First-principles data

the KBi2CuS4 (130) surface (space group Cmc2_1) (outermost layer Cu, subsurface K) was studied in r²SCAN, where its outward relaxation of surface Cu atoms relative to the slab center equals -0.81 angstrom.

the RhGa3 (001) surface (space group Cmcm) (outermost layer Ga, subsurface RhGa) was studied in r²SCAN, where its outward relaxation of surface Ga atoms relative to the slab center equals -0.19 angstrom.